tetragonal zinc peroxide (ZnO₂) (P4₂/mnm) / PET-OMAD-S (machine-learned potential) / energy relative to the Pa-3 structure: 522.6 meV/atom
SrTaNO2 (Ima2), -4.5% biaxial strain in the (001) plane / DFT (PBEsol) / energy relative to the unstrained cell: 71.94 meV/atom / mean in-plane stress, positive in tension: -17.84 GPa